Calculated properties

When a stack of α-In2Se3 (fourfold side down), α-In2Se3 (fourfold side down) and α-In2Se3 (fourfold side up) (bottom to top) in AbBcA BaAcB AcBbA stacking (sites lettered from the bottom, anions in capitals) is calculated with HSE06-D3(BJ) on r2SCAN+rVV10 geometries (remark: not checked against measurements), the potential step ΔV (upper minus lower vacuum) is -1363.7 mV and the out-of-plane dipole moment per unit area P_2D (positive upward) is -12.074 pC/m. We ran DFT (r2SCAN) on a Si dangling bond bonded to two O atoms and one Si atom near the interface between SiO2 and Si(110) (1.4 Å into the amorphous SiO2 from interface 1, total charge 0, reaction: Si-H + HF → Si-F + H2) (remark: one path at one site in one model; the products have a lower arrangement; not checked against measurements) and found that its E_final − [E(isolated neutral passivated site) + E(HF, gas)] is -0.99 eV. We ran scalar-relativistic r2SCAN on a pair of neutral Tc and Tl atoms in vacuum (lowest electronic state found, positive if the Tl end is positive) and found that its net electric dipole at a pair distance of 0.9 Å is -5.29 D, its net electric dipole at a pair distance of 1 Å is -5.84 D, its net electric dipole at a pair distance of 1.1 Å is -1.12 D, its net electric dipole at a pair distance of 1.2 Å is -6.57 D, its net electric dipole at a pair distance of 1.3 Å is -5.71 D and its net electric dipole at a pair distance of 1.4 Å is -4.63 D. When the aqueous equilibrium HBr ⇌ Br⁻ + H⁺ is calculated with DLPNO-CCSD(T)/CBS//B3LYP-D4 plus ωB97M-V/SMD solvation with no outer waters and a literature proton hydration energy (remark: the same calculation in ωB97M-V/SMD missed its lab check; the method's mean absolute error on like measurements is 3.2 log units), the pK_a at 25 °C is -3.2. When Pt in place of one Si atom in the top plane of the Si-terminated MnP-type RhSi(011) surface (axes b < a < c) is calculated with RPBE on rescaled rev-vdW-DF2 geometries (remark: the same calculation in rev-vdW-DF2 missed its lab check on pure metals), the substitutional formation energy E_form (Pt supplied by solid platinum, Si removed to solid silicon) is 1.79 eV and the segregation energy ΔE_seg referenced to a like site 4.2 Å beneath the surface (negative values favour this site) is -1.11 eV. We ran LAK on LiRhGa2 (space group Fm-3m) (remark: not checked against measurements) and found that its product of bulk resistivity and electron mean free path, ρ₀λ, for constant mean free path is 8.26 ×10⁻¹⁶ Ω m². We ran DFT (PBEsol) on the band of the antisymmetric deformation of SiH3 bonded to Ge (4 modes per cell) at the reacting site after the step Si2H6(g) → SiH3* + SiH3* (at the two atoms of one dimer (bare Ge and bare Ge)) on Ge(001)-2×1 with adsorbed H on all spectator sites (2.6 nm² cell) (remark: not checked against measurements; the product may have lower forms) and found that its absolute IR intensity A per cell (E-field perpendicular to the surface) is 6.6 km/mol. When the gas-phase ion-pair formation e⁻ + GeClBr → GeBr⁺ + Cl⁻ + e⁻ is calculated with PBE0-D3(BJ)//ωB97X-D3(BJ) (remark: not checked against measurements), the 0 K thermochemical threshold energy is 7.85 eV. When slip by 1/2[1-10] on (110) in TiN (space group Fm-3m) (under 3% compressive strain along the plane's normal, counting the work against that constant stress) is calculated with RPBE on r2SCAN geometries (remark: not checked against measurements), the γus (normal relaxation only) is 1870 mJ/m². When the reaction Ru(cymene)* → Ru(cyclo[C(CH(CH3)2)CHCHC(CH2)CHCH])* + H* on Ru(0001) (cymene: p-cymene) is calculated with harmonic transition-state theory on optB88-vdW//rev-vdW-DF2 (remark: the same calculation in rev-vdW-DF2 missed its lab check on barriers), the log10 of the forward rate coefficient in s⁻¹ at 200 °C is 3.8, the log10 of the forward rate coefficient in s⁻¹ at 300 °C is 5.3, the log10 of the forward rate coefficient in s⁻¹ at 400 °C is 6.5 and the log10(k_rev/s⁻¹) at 300 °C, per site at unit coverages is 2.6. When the reaction MoO2Cl2 → MoO2Cl* + Cl* at a full inhibitor layer of N,N-dimethylaniline (bound by PhNMe2 → C8H10N* + ½ H2; 2.0 per nm²) on Mo (110), bare (1.54 nm² cell) is calculated with optB88-vdW//r2SCAN+rVV10 (remark: not checked against measurements), the reaction energy from the separated reactants to the adsorbed products is -1.74 eV. We ran r2SCAN+rVV10 on the band of the antisymmetric N-H stretch of weakly hydrogen-bonded NH2 bonded to Si (5 modes per cell) at the reacting site before the step Mo(CO)6 → Mo(CO)5* + CO on NH2/NH-terminated β-Si3N4(0001) (6.0 NH2 nm⁻², 6.0 NH nm⁻²) (1.5 nm² cell) (remark: such values missed their lab check in r2SCAN+rVV10) and found that its intensity-weighted centroid of the harmonic frequencies is 3600 cm⁻¹ and its vibrational wavenumber in the harmonic approximation with hydrogen exchanged for deuterium is 2653 cm⁻¹. We ran r2SCAN+rVV10 on Ti-doped m-ZrO2 (P21/c), 37.5 cat% Ti (stress-free, one quasi-random Zr20Ti12O64 cell) and found that its effective coordination number around Ti is 5.8, its mean bond length around Ti is 1.990 Å, its effective coordination number around Zr is 6.6, its mean bond length around Zr is 2.123 Å, its effective coordination number around O is 3.2 and its mean bond length around O is 2.071 Å. When oxygen vacancy with 2 incorporated hydrogen atoms near the interface of amorphous HfO2 on amorphous InGa3Zn2O8 (1.4 Å into the amorphous InGa3Zn2O8 from interface 1) is calculated with hybrid DFT (HSE06) (remark: one site in one model; includes a wider rearrangement of the stack; a lower structure may be missing; the passivant doesn't stay bonded at the defect; not checked against measurements), the EB (positive = exothermic binding) from 2 atomic H, same charge +2 on both sides of the reaction is 5.85 eV, the E_bind(2 H) referenced to free atoms, positive for binding, at EF = EV of a-InGa3Zn2O8 is 12.28 eV, the binding energy of 2 H relative to free atoms (positive = bound), with the Fermi level at midgap of amorphous InGa3Zn2O8 is 9.42 eV and the passivation energy gain relative to 2 free H atoms (positive = bound), for the Fermi level at EC in a-InGa3Zn2O8 is 6.56 eV. We ran r2SCAN+rVV10 on the reaction O-H* + butanal → O-(butanal·H)* on hydroxylated monoclinic ZrO2(-111) with 4.5 bridging OH nm⁻² (1.33 nm² cell) and found that its interatomic distance across the newly formed H–O bond in the relaxed product is 1.00 Å and its interatomic distance across the newly formed C–O bond in the relaxed product is 1.43 Å. When Si(CH3)2F–OSiH3 + H3PO4 (aqueous Si–O cleavage, low-k organosilicate cluster model) (3 further explicit waters, etchant at 1 mol/L, associative path) is calculated with ωB97M-V/SMD//B3LYP-D4 (remark: this method missed its lab check), the ΔE_elec of the reactant complex vs. separated reactants is -32.1 kJ/mol, the electronic energy of the first saddle point (Si–O bond formation) measured from the separated reactants is 6.0 kJ/mol, the adduct-intermediate electronic energy measured from the reactants at infinite separation is 2.9 kJ/mol, the electronic energy change from the separated reactants to the second transition state, in which the Si–O bond is cleaved and 3 H transfers take place is 26.3 kJ/mol and the electronic energy ΔE of the product complex referenced to the free reactants is -35.6 kJ/mol. We ran rev-vdW-DF2 on r2SCAN+rVV10 geometries on the reaction Ti-O + H2O → Ti-OH + H-O of one molecule with one Ti-O bond in amorphous phase of SrTiO3 (at the bond with the lowest transition state found) (remark: barely checked against measurements; a learned potential made the glass; probably about 0.2 eV too low, to judge by coupled cluster on molecules; the search is unsure in glasses with a metal; the molecule may have easier ways to react; the attacked bond doesn't fully break; a higher saddle may lie on the way; includes the molecule's move from another atom, where it may react more easily) and found that its transition-state energy above the molecule's lowest state beside the bond is 0.34 eV. When the reaction Ga-O-H* + HfCl4 → Ga-O-HfCl3* + HCl (next cycle's ligand exchange; following O-H* + GaMe3 → O-GaMe2* + CH4 and then O-GaMe2* + H2O → O-GaMe(OH)* + CH4 and then O-GaMe(OH)* + H2O → O-Ga(OH)2* + CH4; the grafted Ga is bonded to one O and one OH of the surface) on α-cristobalite SiO2(101) with 4.9 single silanols per nm² (1.63 nm² cell) is calculated with r2SCAN+rVV10, the transition-state Bader charge of the reacting O atom is -1.28 e, the transition-state Bader charge of the reacting H atom is 0.36 e, the transition-state Bader charge of the reacting Hf atom is 2.55 e and the transition-state Bader charge of the reacting Cl atom is -0.34 e. We ran DD-RSH-CAM on C on O's site in B-Ta2O5 (space group C2/c) (on the 8f site with 2 Ta neighbours at a mean 1.92 Å) (remark: this charge state isn't settled) and found that its minimum C–O interatomic distance in charge state +6 is 1.25 Å, its off-center displacement of C (charge state +6) is 1.60 Å, its minimum C–O interatomic distance in charge state +4 is 1.26 Å, its off-center displacement of C (charge state +4) is 1.63 Å, its minimum C–O interatomic distance in charge state +2 is 1.26 Å and its off-center displacement of C (charge state +2) is 0.88 Å. When the complex formed by a silicon dopant on an indium site and an oxygen interstitial in bixbyite indium(III) oxide (charge +2, spin 1/2, on the In site with 6 O at a mean 2.19 Å, about C1 symmetry, nucleus: In with 6 O at 2.07 to 2.49 Å, 3.09 Å from the atom with the most spin) is calculated with hybrid DFT (HSE06), the Voronoi atomic spin population ρ is 0.002 electrons, the integrated s spin density inside the atomic PAW sphere is -0.001 electrons, the p contribution to the site's PAW-sphere spin magnetisation is -0.001 electrons and the d-orbital spin population in the atom's PAW sphere is 0.003 electrons. We ran r2SCAN+rVV10 on HCl adsorbed on fluorinated rutile GeO2(110), with 5.6 terminal F and 5.6 bridging F per nm² (coverage 0.93 per nm², intact) and found that its minimum nonbonded H(ads)···F(surf) distance is 2.22 Å and its largest change in Cl-H bond length on adsorption is 0.007 Å. We ran r2SCAN+rVV10 on the band of the torsion of NH3 bonded to Ga (one mode per cell) on (3 NH2 + NH3)/GaN(0001) with one adsorbate atop every surface Ga (1.0 nm² cell) (remark: the slab has an unscreened polarization field) and found that its contribution of the assigned motion to the band is 64 %. When Y-substituted wurtzite Ga0.75Sc0.25N (8.33% cation-site substitution) (stress-free, one quasi-random Ga32Sc12Y4N48 cell, uniform polarization reversal through the layered hexagonal structure) is calculated with DFT (LDA) (remark: the same calculation in r2SCAN+rVV10 missed its lab check; real films switch at far lower fields), the intrinsic coercive field from max. dE/dP along the path, forward switching is 20.0 MV/cm and the intrinsic coercive field from the maximum slope of the switching path, backward is 19.3 MV/cm. We ran r2SCAN+rVV10 on Ca and Ti co-doped wurtzite Al0.67Sc0.33N (2.08% and 2.08% of cation sites, respectively) (stress-free, one quasi-random Al30Sc16TiCaN48 cell) and found that its average Bader charge per Al atom is 2.49 e, its average Bader charge per Sc atom is 1.88 e, its average Bader charge per Ca atom is 1.42 e, its average Bader charge per Ti atom is 2.04 e and its average Bader charge per N atom is -2.26 e.